Calculated properties

| Compound | Space group | Method | Mean interband ε″ (800–2500 nm) |
|---|---|---|---|
| Y3Ni2Sn4 | C2/m, #12 | r2SCAN | 33 |